{"formula": "B2N9U9", "sg": "C2/m, monoclinic", "xc": "r2SCAN", "ΔEf [eV/atom]": -1.42}
{"formula": "CuAuI2", "sg": "P3121", "xc": "r2SCAN", "ΔEf [eV/atom]": -0.12}